First-principles data

Calculations on MgSnGe2Sb4 [Cm] (+3% uniaxial strain along [010], other dimensions held) with SCAN yield a DOS near EF (about ±0.2 eV) of 0.379 states/eV per atom.
With optB88-vdW, we obtain for hafnium tantalum selenide (Hf2TaSe6) [P-3m1, No. 164] ([11-20]–[1-100] shear strain: +4.5%) a DOS near EF (about ±0.2 eV) of 0.282 states/eV per atom.
Calculations on MnFePtNi [Pmmm] (-1.5% uniaxial strain along [100]) with LDA yield a DOS near EF (about ±0.2 eV) of 1.252 states/eV per atom, a DOS spin polarization near EF of -24.16 % and a maximum spin magnetic moment on a single atom of 3.052 μ_B.
Calculations on γ-ZrH [P42/mmc] with r²SCAN yield a DOS near EF (about ±0.2 eV) of 0.469 states/eV per atom and a Fermi-surface average of vF of 3.899 10⁵ m/s.
Calculations on Hf5CN4 [R-3m, No. 166] with WC yield a DOS near EF (about ±0.2 eV) of 0.292 states/eV per atom.
With PBEsol, we obtain for hafnium tungsten nitride (HfWN2) [P-6m2, No. 187] a DOS near EF (about ±0.2 eV) of 0.324 states/eV per atom and a Fermi-surface average of vF of 2.842 10⁵ m/s.
Calculations on intermetallic Li2AuIn [F-43m, No. 216] with WC yield a DOS near EF (about ±0.2 eV) of 0.302 states/eV per atom and a Fermi-surface average of vF of 10.63 10⁵ m/s.
Calculations on indium monoantimonide [P4/nmm, No. 129] with LDA (remark: doubtful) yield a DOS near EF (about ±0.2 eV) of 0.501 states/eV per atom and a Fermi-surface average of vF of 7.737 10⁵ m/s.
With r²SCAN, we obtain for intermetallic CoFe [P-6m2, No. 187] ([0001]–[11-20] shear strain: +6.75%) (remark: not the ground state) a DOS near EF (about ±0.2 eV) of 1.126 states/eV per atom, a DOS spin polarization near EF of -77.27 % and a maximum spin magnetic moment on a single atom of 2.796 μ_B. As measured, unstrained CoFe (ordered CsCl type, Pm-3m) has an ordered moment of 3.05 μB (for Fe, approximate).
With PBEsol, we obtain for Ni2Pd2GeSi3 [Pm, No. 6] (-1.5% isotropic strain within the (001) plane) a DOS near EF (about ±0.2 eV) of 0.350 states/eV per atom.
Calculations on TiNaSSe [Pmm2, No. 25] (+1% isotropic strain within the (001) plane) with LDA yield a DOS near EF (about ±0.2 eV) of 0.796 states/eV per atom, a DOS spin polarization near EF of 50.72 %, a maximum spin magnetic moment on a single atom of 0.669 μ_B, a strain energy Es of 0.369 meV/atom and a mean biaxial stress (tension positive) of 0.376 GPa.
With PBE, we obtain for NbMoS2Se2 [P3m1] a DOS near EF (about ±0.2 eV) of 0.470 states/eV per atom.
Calculations on palladium germanide (Pd2Ge) [P63/mmc, No. 194] with revPBE yield a DOS near EF (about ±0.2 eV) of 0.570 states/eV per atom.
With PBEsol, we obtain for intermetallic Fe6CoPt [P4/mmm, No. 123] a DOS near EF (about ±0.2 eV) of 0.612 states/eV per atom, a DOS spin polarization near EF of -42.27 % and a maximum spin magnetic moment on a single atom of 2.787 μ_B.
With PBEsol, we obtain for ZrSiGe2 [Amm2, No. 38] a DOS near EF (about ±0.2 eV) of 0.454 states/eV per atom and a Fermi-surface average of vF of 4.418 10⁵ m/s.
With r²SCAN, we obtain for Cd2SeTe [R-3m, No. 166] a DOS near EF (about ±0.2 eV) of 0.221 states/eV per atom and a Fermi-surface average of vF of 4.420 10⁵ m/s.
With PBE+D3(BJ), we obtain for SnSSe [P63mc, No. 186] a DOS near EF (about ±0.2 eV) of 0.387 states/eV per atom.
With PBE, we obtain for hafnium zirconium niobium silicide (HfZr2NbSi4) [Pmmm, No. 47] a DOS near EF (about ±0.2 eV) of 0.496 states/eV per atom.
Calculations on NiTeSe [P3m1, No. 156] (+2% [0001] uniaxial strain) with WC yield a DOS near EF (about ±0.2 eV) of 0.492 states/eV per atom and a Fermi-surface average of vF of 5.417 10⁵ m/s.
Calculations on B2 MgLi [Pm-3m] with PBE yield a DOS near EF (about ±0.2 eV) of 0.412 states/eV per atom and a Fermi-surface average of vF of 8.972 10⁵ m/s.
With WC, we obtain for Ga5P2Bi3 [Imm2] (-1.5% biaxial strain in the (100) plane) (remark: doubtful: the k-mesh, or the interpolation on it, may be too coarse) a DOS near EF (about ±0.2 eV) of 0.068 states/eV per atom.
With SCAN, we obtain for Nb2AsP [Imm2] (+1% biaxial strain in the (001) plane) (remark: doubtful) a DOS near EF (about ±0.2 eV) of 0.164 states/eV per atom.
With PBE, we obtain for β-cobalt monoaluminide (at 1.5 GPa) a DOS near EF (about ±0.2 eV) of 0.422 states/eV per atom, a Fermi-surface average of vF of 2.864 10⁵ m/s, a direction-averaged Drude plasma frequency of 3.978 eV and a direction-averaged ρλ of 17.13 10⁻¹⁶ Ω m².
With PBE, we obtain for TiMoN2 [P-6m2] (+2% biaxial strain in the (0001) plane) a DOS near EF (about ±0.2 eV) of 0.387 states/eV per atom and a Fermi-surface average of vF of 1.956 10⁵ m/s.
Calculations on lithium silver palladium hydride (LiAg3Pd2H4) [Amm2, No. 38] with PBE yield a DOS near EF (about ±0.2 eV) of 0.133 states/eV per atom.
With LDA, we obtain for hafnium titanium silicide (HfTi3Si4) [Pm, No. 6] (+2% (001) biaxial strain, out-of-plane dimension fixed) a DOS near EF (about ±0.2 eV) of 0.322 states/eV per atom.
Calculations on TiSi3C4 [Pmm2] with vdW-DF yield a DOS near EF (about ±0.2 eV) of 0.162 states/eV per atom.
With r²SCAN+rVV10, we obtain for Ir3Pd3GeSi2 [P-6, No. 174] a DOS near EF (about ±0.2 eV) of 0.621 states/eV per atom.
With WC+SOC, we obtain for GaSe [P63/mmc] a DOS near EF (about ±0.2 eV) of 0.304 states/eV per atom.
Calculations on platinum cobalt boride (PtCoB2) [I-4m2, No. 119] (+1.5% isotropic strain within the (001) plane) with LDA yield a DOS near EF (about ±0.2 eV) of 0.263 states/eV per atom.
Calculations on zirconium molybdenum nitride (ZrMoN2) [P-3m1, No. 164] (+3% isotropic strain within the (11-20) plane) with r²SCAN+D3(BJ) yield a DOS near EF (about ±0.2 eV) of 0.285 states/eV per atom, a strain energy Es of 36.94 meV/atom and a mean biaxial stress (tension positive) of 17.53 GPa.
Calculations on strontium titanium ruthenium oxide (Sr2TiRuO6) [P4/mmm, No. 123] (+1.2% isotropic strain within the (100) plane) with PBEsol yield a DOS near EF (about ±0.2 eV) of 0.362 states/eV per atom, a DOS spin polarization near EF of 11.74 % and a maximum spin magnetic moment on a single atom of 0.279 μ_B.